According to r²SCAN+D4, orthorhombic PBr2Cl (P2_12_12_1) has a total magnetic moment per atom of 0.0 μ_B/atom. According to r2SCAN, hexagonal Lu3Ni2Tl4 (P-6) has a total magnetic moment per atom of 0.0 μ_B/atom. According to r2SCAN, hexagonal YbMg2B6 (P6/mmm) has a total magnetic moment per atom of 0.0 μ_B/atom. According to r²SCAN+U+rVV10, monoclinic Sr2CoO3Br (P2_1/m) has a total magnetic moment per atom of 0.0 μ_B/atom. At the r2SCAN level, orthorhombic RbK2BO3 (Pmmn) shows a total magnetic moment per atom of 0.0 μ_B/atom. According to PBE, tetragonal Ta2Os5AlB2 (P4/mbm) has a total magnetic moment per atom of 0.0 μ_B/atom. At the r²SCAN+rVV10 level, orthorhombic RbLu2F7 (Imma) shows a total magnetic moment per atom of 0.0 μ_B/atom. At the r²SCAN+D4 level, C2H5NCl (C2/m) shows a total magnetic moment per atom of 0.0 μ_B/atom.